Calculated properties

HSEsol run on titanite-type CaSi2O5 in C2/c finished: calculated min. direct gap = 7.25 eV
HSE06, corrected for spin-orbit coupling run on PbVO5SeF in Pbca finished: calculated band gap Eg = 4.23 eV; vs experiment: PbVO5SeF (orthorhombic): band gap = 2.69 eV